Simulation summary

Task: estimate the r²SCAN result for a Ga atom (neighbours O at 1.86, 1.87, 1.89, 1.92 and 2.13 Å; nearest metal Ga at 2.88 Å; 2.5 Å from the defect) at interstitial H (charge +1; as a hydroxyl; nearest metals Ga at 2.5 Å, In at 2.6 Å, In at 2.7 Å, In at 2.9 Å and Ga at 2.9 Å) in amorphous InGaZnO4 (remark: such values missed their lab check; a learned potential made the glass; includes a lasting rearrangement of the glass).
Answer: quadrupole interaction constant C_Q of the ⁷¹Ga nucleus 9.2 MHz and η (EFG) 0.31